{"compound": "InGaZnO4 (amorphous)", "system": "O atom (bonded to 1 In, 1 Ga and 2 Zn; 2.86 Å from the defect) at an O vacancy (charge 0; the missing O was bonded to 1 In and 2 Ga; nearest metals Ga at 1.9 Å, In at 2.2 Å, Ga at 3.0 Å, In at 3.0 Å and Zn at 3.5 Å)", "method": "HSE06 on r2SCAN geometries", "remark": "such values missed their lab check; a learned potential made the glass; includes a lasting rearrangement of the glass", "¹⁷O quadrupole coupling C_Q (eQV_zz/h) [MHz]": -3.49}